sapphire (Al2O3), Y atom occupying an Al lattice site next to a native O interstitial, charge +1, spin 1/2, about C1 symmetry, nucleus: O with 3 Al at 1.85 to 1.98 Å and 1 Y at 2.31 Å, 3.34 Å from the atom with the most spin by hybrid DFT (HSE06) → l = 1 component of the spin population in the atom's PAW sphere 0.041 electrons
monoclinic ZrO2, Hf atom occupying a Zr lattice site next to an Y atom occupying a Zr lattice site, charge +1, spin 1, about C1 symmetry, nucleus: O with 2 Zr at 2.12 to 2.14 Å, 1 O at 2.26 Å and 1 Y at 2.26 Å, 2.65 Å from the atom with the most spin by hybrid DFT (HSE06) → l = 1 component of the spin population in the atom's PAW sphere 0.408 electrons
wurtzite AlN (P63mc), Ga on Al's site next to a vacancy of N, charge +2, spin 1/2, about Cs symmetry, nucleus: N with 4 Al at 1.84 to 1.92 Å, 3.71 Å from the atom with the most spin, mean of 2 alike by hybrid DFT (HSE06) → l = 1 component of the spin population in the atom's PAW sphere 0.019 electrons
HfZrO4 (Pc), Ta on Hf's site next to Y on Hf's site, polar orthorhombic phase, Hf and Zr in alternate (001) planes, charge +1, spin 1/2, about C1 symmetry, nucleus: O with 2 Hf at 2.06 to 2.11 Å and 1 Zr at 2.18 Å, 2.71 Å from the atom with the most spin by hybrid DFT (HSE06) (remark: a lower, rearranged state exists) → l = 1 component of the spin population in the atom's PAW sphere 0.037 electrons
orthorhombic HfO2 (#29), Ta atom occupying a Hf lattice site, charge -1, spin 1, about C1 symmetry, nucleus: O with 3 Hf at 2.03 to 2.14 Å, 3.54 Å from the atom with the most spin by hybrid DFT (HSE06) (remark: the electron may be partly the host's own) → l = 1 component of the spin population in the atom's PAW sphere 0.007 electrons
wurtzite GaN (P63mc), Be on Ga's site next to Fe on Ga's site, charge 0, spin 3, about C1 symmetry, nucleus: N with 3 Ga at 1.94 Å, 3.83 Å from the atom with the most spin by hybrid DFT (HSE06) (remark: a state with opposed spins is lower; not HSE06's ground state) → l = 1 component of the spin population in the atom's PAW sphere 0.516 electrons